First-principles data

At the PBEsol ΔSCF on r2SCAN+rVV10 geometries level, an F atom (bonded to 3 La of the surface) of reacted HF (split into F (on La) and H (on O)) on bare hexagonal La2O3(0001) (coverage 0.83 per nm²) (remark: its lab check passed, but had no case like this; other products may be lower; a little less sure, as it converged slowly) shows a BE(F 1s) relative to E_vac of the surface prior to adsorption (single-line experimental calibration) of 688.06 eV. According to PBEsol ΔSCF on r2SCAN+rVV10 geometries, an F atom (bonded to C, and to Ti of the surface; one of 2 alike) of intact adsorbed hexafluorobutadiene on TiO2(101) (anatase, clean surface) (coverage 0.86 per nm²) (remark: its lab check passed, but had no case like this; at best metastable, as a reacted form is lower) has a BE(F 1s) relative to E_vac of the surface prior to adsorption (single-line experimental calibration) of 693.19 eV.